Simulation summary

crystal, symmetry, method, result
Ga2Zn5, I4/mmm, r2SCAN meta-GGA, Zn 3d electron count per atom (filled states) 10; occupied Zn 3d band center relative to the Fermi level -7.96 eV; Ga 4s electron count per atom (filled states) 1.3; occupied Ga 4s band center relative to the Fermi level -5.73 eV; Ga 4p electron count per atom (filled states) 2.2; occupied Ga 4p band center relative to the Fermi level -4.53 eV
GaSn2Ti6, P-62m, r2SCAN meta-GGA, Sn 5s electron count per atom (filled states) 1.4; occupied Sn 5s band center relative to the Fermi level -7.95 eV; Sn 5p electron count per atom (filled states) 3.2; occupied Sn 5p band center relative to the Fermi level -2.74 eV
CsCaVS4, P21/m, r2SCAN+rVV10, Cs 5p electron count per atom (filled states) 6.0; Cs 5p-band center vs. VBM (occupied states) -7.37 eV; V 3d electron count per atom (filled states) 3.7; V 3d-band center vs. VBM (occupied states) -2.33 eV; S 3p electron count per atom (filled states) 4.8; S 3p-band center vs. VBM (occupied states) -1.80 eV
FePt3, I4/mmm, r2SCAN meta-GGA, Fe 3d electron count per atom (filled states) 6.4; occupied Fe 3d band center relative to the Fermi level -3.87 eV; Pt 5d electron count per atom (filled states) 9.0; occupied Pt 5d band center relative to the Fermi level -3.53 eV
La7Pt4Au, Cm, r2SCAN meta-GGA, La 5d electron count per atom (filled states) 2.1; occupied La 5d band center relative to the Fermi level -2.29 eV; La 4f electron count per atom (filled states) 0.2; occupied La 4f band center relative to the Fermi level -2.46 eV; Pt 5d electron count per atom (filled states) 8.9; occupied Pt 5d band center relative to the Fermi level -3.69 eV
Cs2H4Zn, Pnma, r2SCAN meta-GGA, Cs 5p electron count per atom (filled states) 6.0; Cs 5p-band center vs. VBM (occupied states) -7.47 eV; Zn 3d electron count per atom (filled states) 10; Zn 3d-band center vs. VBM (occupied states) -4.74 eV; H 1s electron count per atom (filled states) 1.6; H 1s-band center vs. VBM (occupied states) -1.07 eV
YNiNpO6, P-31c, r2SCAN+U, Np 5f electron count per atom (filled states) 3.5; Np 5f-band center vs. VBM (occupied states) -2.33 eV; O 2p electron count per atom (filled states) 4.7; O 2p-band center vs. VBM (occupied states) -2.53 eV
C10H6AgNO2, C2/c, r2SCAN+rVV10, N 2p electron count per atom (filled states) 3.5; N 2p-band center vs. VBM (occupied states) -4.64 eV; H 1s electron count per atom (filled states) 0.7; H 1s-band center vs. VBM (occupied states) -6.62 eV
La6CO5, C2/m, r2SCAN meta-GGA, O 2p electron count per atom (filled states) 4.8; occupied O 2p band center relative to the Fermi level -5.06 eV
TiMnPt6, P4/mmm, r2SCAN meta-GGA, Ti 3d electron count per atom (filled states) 2.8; occupied Ti 3d band center relative to the Fermi level -3.03 eV; Mn 3d electron count per atom (filled states) 5.4; occupied Mn 3d band center relative to the Fermi level -2.94 eV; Pt 5d electron count per atom (filled states) 9.0; occupied Pt 5d band center relative to the Fermi level -3.64 eV
AgBr6LiPu, P-31c, r2SCAN+U, Ag 4d electron count per atom (filled states) 9.9; Ag 4d-band center vs. VBM (occupied states) -1.92 eV; Pu 6d electron count per atom (filled states) 2.3; Pu 5f electron count per atom (filled states) 4.9; Pu 5f-band center vs. VBM (occupied states) -2.15 eV; Br 4p electron count per atom (filled states) 5.3
Cu2MnS4Zn, I-42m, r2SCAN meta-GGA, Cu 3d electron count per atom (filled states) 9.6; occupied Cu 3d band center relative to the Fermi level -2.36 eV; Zn 3d electron count per atom (filled states) 10; occupied Zn 3d band center relative to the Fermi level -6.75 eV; Mn 3d electron count per atom (filled states) 5.3; occupied Mn 3d band center relative to the Fermi level -2.85 eV
GaGe3Ti5, P63/mcm, r2SCAN meta-GGA, Ga 4s electron count per atom (filled states) 1.1; occupied Ga 4s band center relative to the Fermi level -6.88 eV; Ga 4p electron count per atom (filled states) 2.3; occupied Ga 4p band center relative to the Fermi level -3.51 eV
ordered Hf0.5Zr0.5S2, C2/m, r2SCAN+rVV10, Hf 5d electron count per atom (filled states) 2.6; Zr 4d electron count per atom (filled states) 2.6; S 3p electron count per atom (filled states) 4.6; S 3p-band center vs. VBM (occupied states) -2.35 eV
Cs3SrCr2Br9, P-3m1, r2SCAN+U+rVV10, Cs 5p electron count per atom (filled states) 6.0; occupied Cs 5p band center relative to the Fermi level -8.54 eV; Cr 3d electron count per atom (filled states) 4.7; occupied Cr 3d band center relative to the Fermi level -2.31 eV; Br 4p electron count per atom (filled states) 5.6; occupied Br 4p band center relative to the Fermi level -3.31 eV
Mg2Rh5GeSi2, P4/mbm, r2SCAN meta-GGA, Rh 4d electron count per atom (filled states) 8.5; occupied Rh 4d band center relative to the Fermi level -3.00 eV; Ge 4s electron count per atom (filled states) 1.4; occupied Ge 4s band center relative to the Fermi level -9.60 eV; Ge 4p electron count per atom (filled states) 2.8; occupied Ge 4p band center relative to the Fermi level -4.10 eV